a zinc-blende beryllium telluride (110)/rock-salt magnesium oxide (100) stack, fit 2 was studied in r2SCAN+rVV10, where its work of separation W_sep equals 0.243 J/m2, its shortest interatomic distance across the interface equals 3.41 Å and its interfacial dipole equals 0.195 eV.